rutile IrO2, -0.75% biaxial strain parallel to (001) | MACE-MPA-0 (machine-learned potential) | strain energy 1.537 meV per atom | ⟨σ∥⟩ (tension positive) -3.005 GPa
IrCo3Si4 [R3, rhombohedral], -3% biaxial (0001) strain at constant perpendicular cell length | MACE-MPA-0 (machine-learned potential) | strain energy 41.85 meV per atom | ⟨σ∥⟩ (tension positive) -21.53 GPa